Simulation summary

ruthenium(0001) on a calcium fluoride (110) (fluorite structure) substrate by r2SCAN+rVV10 -> equilibrium interface separation d$_{eq}$ 2.32 Å